ωB97M-V//r²SCAN+rVV10 gives the reaction Hf* + F* + C2H6(g) → Hf(C2H5)* + HF(g) at a top Hf atom (originally bonded to already come out onto the surface, 6.3 Å from its site, and has 6 F) on fluorinated monoclinic HfO2(-111), with 18.3 F per nm² (in a rebuilt form of the surface, 1.31 nm² cell) (remark: not checked against measurements; the surface has many rebuilt forms, and lower ones may exist; the surface is metastable, as it has a lower form) a ligand-uptake reaction energy of 2.32 eV.
DD-PBE0 on HSE06 geometries gives a carbon–nitrogen defect pair (C_O–N_O) in sapphire (Al2O3) (charge +2, spin 1/2, about C1 symmetry, nucleus: Al with 5 O at 1.82 to 2.01 Å and 1 N at 2.25 Å, 3.17 Å from the atom with the most spin) (remark: the isotropic part lacks core polarization) an isotropic component of the aluminum-27 hyperfine interaction of 15.6 MHz and a b(²⁷Al) = (A_∥ − A_iso)/2 of 2.49 MHz.